Calculated properties

We ran r²SCAN on Sr₂CuO₂Br (R3̄m, No. 166) and found that its heat of formation is -2.3 eV atom⁻¹.
We ran r²SCAN on AlIn₂B₂As₅ (Cm, No. 8) and found that its heat of formation is -0.1 eV atom⁻¹.
When ScRu₃B₂ (P6/mmm, No. 191) is calculated with r2SCAN+SOC, the heat of formation is -0.5 eV atom⁻¹.
When Zr₂In (P6₃/mmc, No. 194) is calculated with revTPSS (remark: doubtful: it includes the strain energy of another functional's geometry), the heat of formation is -0.3 eV atom⁻¹.
When Ba₂Ag₅BiSe₅S (Cm, No. 8) is calculated with SevenNet-0 (machine-learned potential), the heat of formation is -0.7 eV atom⁻¹.
When SrSnF₆ (R3̄m, No. 166) is calculated with PBEsol, the heat of formation is -3.0 eV atom⁻¹.
When Ag₃Tl₃Te₄Se₂ (C2/m, No. 12) is calculated with HSE06, the heat of formation is -0.1 eV atom⁻¹.
We ran PBEsol on BaMgPd2Cd2 (P-3m1) and found that its heat of formation is -0.4 eV atom⁻¹.